[HSE06 hybrid DFT] an N vacancy near the interface of Al2O3 on Al0.25Ga0.75N(0001), 4.0 Å into the Al0.25Ga0.75N from interface 1, the Ga face, (0001), of Al0.25Ga0.75N against Al2O3, at a site bonded to 2 Al + 2 Ga (remark: one site in one model; this method missed its lab check): vertical charge transition level above the Al0.25Ga0.75N VBM (charge +1 → 0) = 4.03 eV, Franck-Condon relaxation energy in charge state 0 after the vertical transition from +1 = 0.71 eV, vertical charge transition level above the Al0.25Ga0.75N VBM (charge 0 → +1) = 2.47 eV, Franck-Condon relaxation energy in charge state +1 after the vertical transition from 0 = 0.84 eV, ΔQ (+1/0) = 2.7 amu^½ Å
[HSE06 hybrid DFT] an N vacancy near the interface of Si3N4 on the polar faces of Al0.25Ga0.75N, 0.8 Å into the Al0.25Ga0.75N from interface 2, the N face, (000-1), of Al0.25Ga0.75N against Si3N4, at a site bonded to 3 Ga + 1 Si (remark: one site in one model; a metastable level; this method missed its lab check): vertical charge transition level above the Al0.25Ga0.75N VBM (charge +3 → +2) = 1.96 eV, Franck-Condon relaxation energy in charge state +2 after the vertical transition from +3 = 0.96 eV, ΔQ (+3/+2) = 3.5 amu^½ Å